DFT results

Zr4N4Cl3Br, neutral Cl vacancy (site 1 of 2) in a sheet, 36-atom simulation cell / DFT-PBE (remark: doubtful) / work function 4.3 eV
NbSiC2 (P63mc), (10-10) face, t_film = 13.8 Å / DFT (LDA) / work function 4.9 eV